At the r2SCAN level, a (1 0 2) slab of Al$_{2}$ZnTe$_{4}$ in #82 shows a surface energy per unit area of 0.45 J/m2.
At the r2SCAN level, a (1 1 0) slab of WBa$_{2}$O$_{3}$F$_{4}$ in #9 shows a surface energy per unit area of 0.47 J/m2.
At the r2SCAN level, a (1 0 0) slab of Al$_{2}$SbAs in #115 shows a surface energy per unit area of 0.70 J/m2.
At the r2SCAN level, a (0 0 1) slab of Ni$_{2}$CoTi in #123 shows a surface energy per unit area of 2.77 J/m2.